Computed values

rutile hafnium(IV) oxide | r2SCAN | crystal density: 9.397 g/cc | mean nearest-neighbour (NN) spacing: 2.079 Å | a-axis length: 4.817 Å | cell parameter along the c axis: 3.206 Å | average distance from Hf to its 6 nearest neighbors: 2.080 Å [experiment: HfO2 (phase not stated): density 10.2 g/cm³]